Calculated properties

## WC-type niobium nitride (No. 187), uniaxial strain ε = +1% along [1-100]
PBEsol results
strain averaged over the two transverse directions: -0.225 %

## NaPt3Al (P6/mmm), -2% uniaxial strain along [0001]
PBE results
strain averaged over the two transverse directions: 0.551 %

## Ba2HfZrO6 (P4/mmm), -1.5% uniaxial strain along [110]
PBEsol results
strain averaged over the two transverse directions: 0.400 %

## TiMoN2 (P-6), +2% uniaxial strain along [11-20]
r²SCAN results
strain averaged over the two transverse directions: -0.563 %